First-principles data

PET-OMat-S+D3(BJ) (machine-learned potential) predicts that ordered Cs$_{0.5}$Na$_{0.5}$CdAs in P-3m1 (remark: doubtful: it relaxed to a cell whose proportions differ from the given one's by over 8%) has a bulk modulus of 30 GPa.

MACE-MPA-0 (machine-learned potential) predicts that NaInGeO4 in I-4 has a bulk modulus of 48 GPa.

PET-OMAD-S (machine-learned potential) predicts that V$_2$NAs in P6$_3$/mmc has a bulk modulus of 200 GPa.

PBEsol gives In2GaN2As in P3m1 a bulk modulus of 103 GPa.